Within DFT (r2SCAN), Br at the Σ5 (310)[001] symmetric tilt grain boundary in bcc Mo (most stable site, one solute atom per 0.78 nm²) is found to have a r_min(Br–Mo) measured from the solute of 2.57 Å, a Bader partial charge of the Br impurity atom of -0.70 e and a Voronoi polyhedral volume of the Br solute atom of 17.8 Å^3.